Simulation summary

Ce1 O1 P1 Ru1(100) surface [P4/nmm, #129], d_slab = 7.9 Å by DFT (PBEsol) → spin polarization ratio near the Fermi energy 58.55 %, maximum local spin moment 0.455 μ_B
Fe5 Mn1(100) surface [P2/m, #10], d_slab = 9.6 Å by DFT (PBEsol) (remark: doubtful) → mean nearest-neighbor separation 2.301 angstrom, slab thickness between the outermost nuclei 8.542 angstrom, smallest interatomic separation 2.131 angstrom
hexagonal GaTe [P63/mmc], sheet, 1 layer by DFT (PBE) → conduction band minimum below the vacuum level 3.52 eV
GaAlPSb [P3m1], (11-20) surface, 12.3 Å film by DFT (PBEsol) → conduction band minimum below the vacuum level 4.07 eV